{"compound": "aqueous cleavage of the Si-O bond of Si(OSiH3)2(O⁻)-OSiH3 (a cluster model of SiO2 in an alkali) by HF2⁻", "system": "associative pathway, 3 additional explicit waters, etchant concentration 1 mol/L", "method": "B3LYP-D4/C-PCM", "remark": "this method missed its lab check; continuum solvation is poor at so high a charge", "free energy difference at 25 °C between the two points that fix the ωB97M-V barrier (upper minus lower) [kJ/mol]": 43.6}
{"compound": "gallium nitride (GaN)", "system": "Cd_{Ga}-S_{N}, charge state 0, Cs symmetry", "method": "RPBE at r²SCAN's lattice", "⟨d(S–Ga)⟩ over 3 Ga neighbors of the defect S [angstrom]": 2.222}
{"compound": "hydroxylated wurtzite ZnO(0001), with 5.6 bridging OH per nm²", "system": "reaction O-H* + O-ZnMe* → (O)2Zn* + CH4 (later ligand exchange; following O-H* + ZnMe2 → O-ZnMe* + CH4; the grafted Zn is bonded to one O and one OH of the surface), A_cell = 1.08 nm²", "method": "r²SCAN+rVV10", "remark": "may be largely strain; the polar slab has an unscreened field", "top of the slab's occupied states referenced to vacuum after the step once any gaseous product has left [eV]": -5.01, "post-reaction slab LUMO (vs. vacuum, any volatile product removed) [eV]": -3.56, "outward dipole moment change Δμ per cell after the reaction step, relative to the surface before it, excluding any gas-phase product [e Å]": 0.04}
{"compound": "HCOOH* → COOH* + H* on Ru(10-15) precovered with 0.6 cymene nm⁻²", "system": "1.69 nm² cell, cymene: p-cymene", "method": "harmonic transition-state theory on RPBE//rev-vdW-DF2", "remark": "an adsorbed state may be short-lived; the search may have missed a lower arrangement of the layer", "log10 k_f(200 °C) in s⁻¹": 11.1, "log10 k_f(300 °C) in s⁻¹": 11.6, "log10 k_f(400 °C) in s⁻¹": 11.9}
{"compound": "unmodified silver (111)", "system": "ordered monolayer of the alkyne C12H5F17 (R-C≡CH → RCC* + ½ H2, R = 1H,1H,2H,2H-perfluorodecyl), molecular coverage 2.32 nm⁻², 1 per periodic cell", "method": "optB88-vdW on rev-vdW-DF2 geometries", "remark": "this kind of calculation missed its lab check; such changes were mostly too negative; noisy by about 0.05 eV", "ΔWF upon coating [eV]": 0.05}
{"compound": "wurtzite AlN", "space_group": "P63mc", "system": "Fe on Al's site, net spin 4 μB at charge +1 and 5 μB at charge 0", "method": "DD-r²SCAN", "remark": "such values missed their lab check", "relaxation energy in charge state +1, from the equilibrium geometry of charge state 0 [eV]": 0.56, "Huang-Rhys parameter for charge state +1, from the relaxed geometry of charge state 0": 7.6, "ħω_eff, charge state q = +1, along the +1/0 configuration coordinate [meV]": 62, "relaxation energy in charge state 0, from the equilibrium geometry of charge state +1 [eV]": 0.63, "Huang-Rhys parameter for charge state 0, from the relaxed geometry of charge state +1": 8.1, "ħω_eff, charge state q = 0, along the +1/0 configuration coordinate [meV]": 67}
{"compound": "monoclinic gallium oxide", "system": "Ca_{Ga}-Vac_{Ga}, on the 4-fold O-coordinated Ga site (mean Ga–O 1.84 Å) and the 6-fold O-coordinated Ga site (mean Ga–O 2.00 Å), magnetic moment 2 μB in the +2 charge state and 1 μB in the +1 state, metastable configuration for charges +2 and +1", "method": "r2SCAN", "remark": "one charge is never the lowest (negative U); the same atoms are lower as another defect; may be a broken-symmetry spin state; one charge would lose its carrier to a band; this method missed its lab check", "double donor level (+2/+1) above E_v [eV]": -0.35, "double donor level (+2/+1) below E_c [eV]": 3.37}
{"compound": "2×1 reconstruction of the clean Ge(001) surface", "system": "reaction H2Se(g) → SeH* + H* (dissociative adsorption) at neighbouring atoms of two dimers in one row (bare Ge and bare Ge), in-plane supercell area 2.56 nm²", "method": "r²SCAN+rVV10", "ZPE contribution to the surface reaction barrier E_a, referenced to the adsorbed reactant [eV]": -0.07, "zero-point correction to E_TS, with the separated reactants as the zero of energy [eV]": -0.01, "ZPE(adsorbed state before reaction) − ZPE(separated reactants) [eV]": 0.06, "ZPE contribution to the overall reaction energy, from the separated reactants to the product [eV]": 0.05}
{"compound": "a single Ge adatom on Rh(111)", "method": "transition-state theory on r²SCAN+rVV10 with PBEsol's prefactor", "remark": "this method missed its lab check on barriers; the slab's magnetism may be an artefact", "rate constant k_hop(25 °C) per path, easiest direction [s⁻¹]": 3.4e+08, "rate constant k_hop(100 °C) per path, easiest direction [s⁻¹]": 2e+09, "rate constant k_hop(250 °C) per path, easiest direction [s⁻¹]": 1.6e+10, "rate constant k_hop(400 °C) per path, easiest direction [s⁻¹]": 4.9e+10}
{"compound": "monoclinic ZrO2(-111) hydroxylated to 4.5 bridging OH/nm²", "system": "reaction O-H* + AlEt3 → O-AlEt2* + C2H6 (first ligand exchange), A_cell = 1.33 nm²", "method": "r²SCAN+rVV10", "remark": "this method missed its lab check on barriers", "activation energy E_a measured from the adsorbed state [eV]": 0.53, "E(TS) − E(separated reactants) [eV]": -1.70, "transition-state energy relative to the adsorbed products [eV]": 1.97}
{"compound": "non-crystalline ZrSiO4", "system": "one Ar atom, most stable site in a single supercell, center 2.42 Å from the nearest unperturbed host atom, shortest guest–host distance d(Ar–O) = 2.74 Å", "method": "PBE0-D3(BJ) on r²SCAN+rVV10 geometries", "remark": "not checked against measurements; a learned potential made the glass", "gas insertion energy E_ins (w.r.t. the free gas, negative for binding) [eV]": 0.32}
{"compound": "amorphous In2O3 (a-In2O3)", "system": "O atom (bonded to 4 In; 2.87 Å from the defect) at interstitial H (charge -1; as a hydroxyl; nearest metals In at 2.3 Å, In at 2.7 Å, In at 2.7 Å, In at 2.8 Å and In at 3.1 Å)", "method": "HSE06 on r²SCAN geometries", "remark": "such values missed their lab check; a learned potential made the glass; it may ionize in a larger cell; metals trap two of the electrons, and in HSE06 such forms are almost never as stable as charge +1; includes a lasting rearrangement of the glass; the sign means little, as η is near 1", "oxygen-17 quadrupolar coupling C_Q [MHz]": 2.14}
{"compound": "gallium arsenide (GaAs)", "system": "interstitial germanium diffusion, path: the lowest for long-range travel, charge 0", "method": "r2SCAN", "remark": "this method missed its lab check", "volume of migration, defined as +∂E_m/∂p [Å3]": -3.7, "minimum ∂E_m/∂ε_biax over orientations, (001) plane, tensile strain positive [meV/%]": 15, "rate of change of the diffusion barrier with equibiaxial tensile strain in the (001) plane, highest value over orientations [meV/%]": 28, "smallest signed change in migration barrier per unit tensile strain over all orientations, uniaxial stress along [110] [meV/%]": -2, "max. dE_m/dε over orientations (uniaxial stress ∥ [110], tensile ε > 0) [meV/%]": 26}
{"compound": "HfZrO4", "space_group": "Pc", "system": "W on Hf's site next to Y on Hf's site, polar orthorhombic phase, Hf and Zr in alternate (001) planes, charge -1, spin 1, about C1 symmetry, nucleus: Zr with 7 O at 2.05 to 2.24 Å, 3.43 Å from the atom with the most spin", "method": "HSE06", "remark": "not checked against measurements", "C_Q(⁹¹Zr) [MHz]": -18.3, "asymmetry of the EFG tensor": 0.88}
{"compound": "α-cristobalite SiO2(101) with 4.9 single silanols per nm²", "system": "etch step (*CH2)SiF3 + HCl(g) → *CH3 + SiClF3(g) (HCl breaking the last Si-C back bond), 1.63 nm² cell", "method": "RPBE//r²SCAN+rVV10", "remark": "r2SCAN+rVV10 missed its lab check on barriers", "E_a (from the adsorbed state) [eV]": 2.25, "ΔE‡ measured from the separated reactants [eV]": 2.09, "transition-state energy relative to the adsorbed products [eV]": 2.81}
{"compound": "dissociation of adsorbed SiH2Cl2 into adsorbed SiH2Cl and Cl on the F-covered, Si-terminated TaSi2(10-12) surface (15.7 F nm⁻²)", "system": "slab cell with a surface area of 1.53 nm²", "method": "harmonic transition-state theory on rev-vdW-DF2", "remark": "this method missed its lab check on clean surfaces' barriers; the layer has a lower arrangement that the search missed; the surface itself rearranges; counts from the reactant's rearranged layer; the top may be too high, as its layer is in a higher form than the reactant's; the search may have missed a lower arrangement of the layer; may include a further rebuilding of the surface", "common logarithm of the reaction probability per surface collision from the gas phase at 300 °C, layer blocking not included": -27.4}